First-principles data

AlTa4C3 (P6_3/mmc), F substitutional on C (FC) (site 2 of 2), doped with 16.7% fluorine by r²SCAN -> near-Fermi-level density of states (DOS, window half-width ≈ 0.4 eV) 0.406 states/eV per atom
LiH2SeI (Pmma), neutral vacancy on the H sublattice (VH), 40-atom supercell, referenced to the pure elements by GGA-PBEsol -> formation energy 1.08 eV
GaRbPH (P3m1), Ba substitutional on Rb (BaRb), 1 of 9 replaced by SCAN+rVV10 (remark: doubtful: it includes the strain energy of another functional's geometry) -> substitution energy 0.06 eV
SrBaNCl (R3m) by r2SCAN+D4+SOC -> E_form -1.68 eV/atom
Mg3Au (P31m), Ag substituting for Au, 1 in 18 by PET-OMat-S (machine-learned potential) -> substitution energy 1.12 eV
wadsleyite (Mg2SiO4) (Imma), Bi substituting for Si, 1 in 4 by WC -> total spin magnetic moment of the cell 0.968 μ_B, maximum local spin moment 0.253 μ_B
chalcopyrite GaCuTe2 (I-42d), neutral Ga self-interstitial (Ga_{i}), 32 atoms per supercell by r²SCAN -> largest atomic shift in the host crystal 0.236 Å
Zn12Ag3Ti (P4/mmm) by HSE06 -> near-Fermi-level density of states (DOS, window half-width ≈ 0.4 eV) 0.279 states/eV per atom
TaZr2C2 (C2/c), neutral vacancy on the Zr sublattice (VZr) (site 2 of 2), 30 atoms per supercell by r²SCAN -> average nearest-neighbor outward relaxation at the defect site 0.098 Å, largest atomic shift in the host crystal 0.106 Å
SnSiO4 (Cmmm), Br substituting for O (3-fold site), 1 in 16 by GGA-PBEsol -> substitution energy 5.57 eV
AgNa2Cl3 (Immm), (001) facet, 11.7 Å thick by r²SCAN -> ionization energy 5.22 eV
AuCuKRbCl2Br4 (I-4m2) by MACE-MPA-0+D3(BJ) (machine-learned potential) -> V/N 29.6 A^3/atom